Computed values

compound; symmetry; system; theory; result
Ag6GeSO8; I41/amd; +3% shear strain between [100] and [001]; PBEsol; "energy difference ΔE with respect to the unstrained lattice 1.109 meV/atom; tangential stress 0.870 GPa"
Ta3NbRu3Co; No. 38; +3% shear strain between [100] and [001]; PBEsol; "energy difference ΔE with respect to the unstrained lattice 2.461 meV/atom; tangential stress 1.759 GPa"
Ti6MoFe; No. 139; +2.25% uniaxial strain along [001]; PET-OMat-S (machine-learned potential); "energy difference ΔE with respect to the unstrained lattice 3.248 meV/atom; uniaxial stress (tension positive) 2.889 GPa"
Hf2FePtSb2; No. 122; -2.4% biaxial strain in the (001) plane; MACE-MPA-0 (machine-learned potential); "energy difference ΔE with respect to the unstrained lattice 15.96 meV/atom; mean biaxial stress (tension positive) -5.464 GPa"